Simulation summary

Compound	Symmetry	System	Theory	Volume [Å³ per atom]
cubic Pb₃SrPo₄	No. 221	-	vdW-DF-C09	37
trigonal Al₃As₂Se	No. 164	-	r2SCAN meta-GGA	19
monoclinic C₅H₅ClIAs	No. 11	external pressure of 2 GPa	r²SCAN+D3(BJ)	14
Ca2CN2H2	P-3m1	-	r2SCAN meta-GGA	14